Calculated properties

Calculations on ZrBe$_{5}$ (No. 191) with PET-OMAD-S (machine-learned potential) yield a modulus of rigidity (Hill average) of 97.88 GPa, a Hill-averaged Young's modulus of 228.0 GPa, an elastic constant C$_{11}$ of 211.0 GPa, an elastic constant C$_{12}$ of 86.55 GPa, an elastic constant C$_{13}$ of 40.98 GPa and an elastic constant C$_{33}$ of 260.0 GPa. Calculations on InLa$_{2}$NaTe$_{4}$ (No. 10) with PBEsol yield a modulus of rigidity (Hill average) of 16.35 GPa, a Hill-averaged Young's modulus of 41.48 GPa, a VRH Poisson's ratio of 0.268, a polycrystalline P-wave velocity of 3.050 km/s and a polycrystalline transverse sound velocity of 1.717 km/s. Calculations on ordered BiBr$_{2}$I$_{0.5}$Cl$_{0.5}$ (No. 8) with MACE-MPA-0+D3(BJ) (machine-learned potential) yield a modulus of rigidity (Hill average) of 5.41 GPa, a Hill-averaged Young's modulus of 13.62 GPa and a VRH Poisson's ratio of 0.260. Calculations on ZnSrCs$_{2}$Br$_{6}$ (No. 225) with MACE-MPA-0 (machine-learned potential) yield a modulus of rigidity (Hill average) of 9.00 GPa, a Hill-averaged Young's modulus of 23.67 GPa, an elastic constant C$_{11}$ of 33.28 GPa, an elastic constant C$_{12}$ of 15.49 GPa, an elastic constant C$_{44}$ of 9.06 GPa and a VRH Poisson's ratio of 0.316. With PET-OMAD-S (machine-learned potential), we obtain for GaIn$_{2}$Cu$_{3}$Te$_{6}$ (No. 8) a modulus of rigidity (Hill average) of 18.13 GPa, a Hill-averaged Young's modulus of 48.31 GPa, a maximum zone-centre vibrational frequency of the computational cell of 221.2 cm^-1, an alloy formation enthalpy from the R3m parent compounds CuGaTe$_{2}$ and CuInTe$_{2}$ of -0.703 meV/atom, a VRH Poisson's ratio of 0.332 and a polycrystalline P-wave velocity of 3.453 km/s. Calculations on ErRbTe$_{2}$ (No. 166) with MACE-MPA-0 (machine-learned potential) yield a modulus of rigidity (Hill average) of 15.71 GPa, a Hill-averaged Young's modulus of 39.27 GPa, an elastic constant C$_{11}$ of 53.56 GPa, an elastic constant C$_{12}$ of 12.92 GPa, an elastic constant C$_{13}$ of 15.40 GPa and an elastic constant C$_{33}$ of 41.75 GPa. Calculations on AlGa$_{3}$BP$_{5}$ (No. 160) with PET-MAD-S 1.6 (machine-learned potential) yield a modulus of rigidity (Hill average) of 57.92 GPa, a Hill-averaged Young's modulus of 143.2 GPa, an elastic constant C$_{11}$ of 168.4 GPa, an elastic constant C$_{12}$ of 51.97 GPa, an elastic constant C$_{13}$ of 41.81 GPa and an elastic constant C$_{33}$ of 208.0 GPa. With PET-OMat-S (machine-learned potential), we obtain for CuDyP$_{2}$ (No. 119) a modulus of rigidity (Hill average) of 60.60 GPa, a Hill-averaged Young's modulus of 151.2 GPa, an elastic constant C$_{11}$ of 180.6 GPa, an elastic constant C$_{12}$ of 72.40 GPa, an elastic constant C$_{13}$ of 55.96 GPa and an elastic constant C$_{33}$ of 171.9 GPa. Calculations on orthorhombic FeSe$_{2}$ (4 GPa) with PBEsol yield a modulus of rigidity (Hill average) of 109.3 GPa, a Hill-averaged Young's modulus of 266.4 GPa, a VRH Poisson's ratio of 0.219, a polycrystalline P-wave velocity of 6.306 km/s and a polycrystalline transverse sound velocity of 3.782 km/s. Calculations on CdCs$_{2}$Cl$_{3}$I (No. 107) with PET-MAD-S 1.6 (machine-learned potential) yield a modulus of rigidity (Hill average) of 7.85 GPa, a Hill-averaged Young's modulus of 20.26 GPa, an elastic constant C$_{11}$ of 32.97 GPa, an elastic constant C$_{12}$ of 9.45 GPa, an elastic constant C$_{13}$ of 8.77 GPa and an elastic constant C$_{33}$ of 25.93 GPa. Calculations on Ga$_{3}$CuSb$_{2}$Te$_{2}$ (No. 115) with PBEsol yield a modulus of rigidity (Hill average) of 27.90 GPa, a Hill-averaged Young's modulus of 71.30 GPa, an elastic constant C$_{11}$ of 95.18 GPa, an elastic constant C$_{12}$ of 23.83 GPa, an elastic constant C$_{13}$ of 41.17 GPa and an elastic constant C$_{33}$ of 78.23 GPa. Calculations on PbSi4GeC4 (Cm) with PET-OMat-S (machine-learned potential) yield a modulus of rigidity (Hill average) of 95.06 GPa, a Hill-averaged Young's modulus of 232.4 GPa, a VRH Poisson's ratio of 0.222, a polycrystalline P-wave velocity of 7.063 km/s, a polycrystalline transverse sound velocity of 4.220 km/s and a θ$_{D}$ from elastic constants of 581.2 K. Calculations on ZrSn2S2Se4 (P3m1) with MACE-MPA-0+D3(BJ) (machine-learned potential) yield a modulus of rigidity (Hill average) of 19.44 GPa, a Hill-averaged Young's modulus of 48.12 GPa, an elastic constant C$_{11}$ of 108.6 GPa, an elastic constant C$_{12}$ of 31.91 GPa, an elastic constant C$_{13}$ of 4.87 GPa and an elastic constant C$_{33}$ of 32.35 GPa. Calculations on PbAlMn (No. 62) with PBEsol yield a modulus of rigidity (Hill average) of 22.04 GPa, a Hill-averaged Young's modulus of 59.30 GPa, a highest spin magnetic moment among all atomic sites of 2.957 μB, a VRH Poisson's ratio of 0.345, a polycrystalline P-wave velocity of 3.321 km/s and a polycrystalline transverse sound velocity of 1.615 km/s. Calculations on InZnAu (No. 216) with PET-OMAD-S (machine-learned potential) yield a modulus of rigidity (Hill average) of 10.37 GPa, a Hill-averaged Young's modulus of 29.83 GPa, an elastic constant C$_{11}$ of 91.34 GPa, an elastic constant C$_{12}$ of 75.90 GPa, an elastic constant C$_{44}$ of 12.63 GPa and a VRH Poisson's ratio of 0.439. With EAM (force field), we obtain for AuTa$_{4}$ (No. 87) (remark: doubtful: it relaxed to a cell whose proportions differ from the given one's by over 8%) a modulus of rigidity (Hill average) of 56.49 GPa, a Hill-averaged Young's modulus of 152.2 GPa, an elastic constant C$_{11}$ of 241.8 GPa, an elastic constant C$_{12}$ of 120.3 GPa, an elastic constant C$_{13}$ of 138.9 GPa and an elastic constant C$_{33}$ of 212.4 GPa. With PET-OMAD-S (machine-learned potential), we obtain for AlZn$_{2}$Ta (No. 123) a modulus of rigidity (Hill average) of 74.90 GPa, a Hill-averaged Young's modulus of 190.4 GPa, an elastic constant C$_{11}$ of 223.8 GPa, an elastic constant C$_{12}$ of 94.45 GPa, an elastic constant C$_{13}$ of 98.79 GPa and an elastic constant C$_{33}$ of 215.1 GPa. With PBEsol, we obtain for SnSrO$_{3}$ (No. 148) a modulus of rigidity (Hill average) of 47.03 GPa, a Hill-averaged Young's modulus of 124.6 GPa, an elastic constant C$_{11}$ of 212.5 GPa, an elastic constant C$_{12}$ of 115.7 GPa and an elastic constant C$_{13}$ of 71.05 GPa. With Stillinger-Weber (force field), we obtain for Hg4ZnSSe4 (R3m) a modulus of rigidity (Hill average) of 20.94 GPa, a Hill-averaged Young's modulus of 56.04 GPa, an elastic constant C$_{11}$ of 92.14 GPa, an elastic constant C$_{12}$ of 45.15 GPa, an elastic constant C$_{13}$ of 39.50 GPa and an elastic constant C$_{33}$ of 86.71 GPa. With r2SCAN, we obtain for PtNi$_{3}$Sc$_{4}$Sb$_{4}$ (No. 215) a modulus of rigidity (Hill average) of 67.71 GPa, a Hill-averaged Young's modulus of 169.8 GPa, a maximum zone-centre vibrational frequency of the computational cell of 275.5 cm^-1, an alloy formation enthalpy from the F-43m parent compounds ScPtSb and ScNiSb of 12.17 meV/atom, a VRH Poisson's ratio of 0.254 and a polycrystalline P-wave velocity of 5.276 km/s. Calculations on IrCo3GeSi3 (R3) with PBEsol yield a modulus of rigidity (Hill average) of 98.66 GPa, a Hill-averaged Young's modulus of 259.6 GPa, an elastic constant C$_{11}$ of 357.7 GPa, an elastic constant C$_{12}$ of 166.7 GPa, an elastic constant C$_{13}$ of 165.6 GPa and an elastic constant C$_{33}$ of 399.3 GPa. With MACE-MPA-0 (machine-learned potential), we obtain for IrTl$_{4}$O$_{4}$ (No. 12) (remark: doubtful: it relaxed to a cell whose proportions differ from the given one's by over 8%) a modulus of rigidity (Hill average) of 6.12 GPa, a Hill-averaged Young's modulus of 16.31 GPa, a VRH Poisson's ratio of 0.332, a polycrystalline P-wave velocity of 1.688 km/s, a polycrystalline transverse sound velocity of 0.847 km/s and a θ$_{D}$ from elastic constants of 99.14 K. Calculations on Hf2N2O (I4/mmm) with PBEsol yield a modulus of rigidity (Hill average) of 43.73 GPa, a Hill-averaged Young's modulus of 120.8 GPa, an elastic constant C$_{11}$ of 210.4 GPa, an elastic constant C$_{12}$ of 147.1 GPa and an elastic constant C$_{13}$ of 136.5 GPa. Calculations on ordered GaP$_{0.5}$As$_{0.25}$Sb$_{0.25}$ (No. 25) with PBEsol yield a modulus of rigidity (Hill average) of 43.38 GPa, a Hill-averaged Young's modulus of 108.0 GPa, a VRH Poisson's ratio of 0.245, an empirically predicted hardness H$_{V}$ of 6.551 GPa, a polycrystalline P-wave velocity of 5.107 km/s and a polycrystalline transverse sound velocity of 2.967 km/s.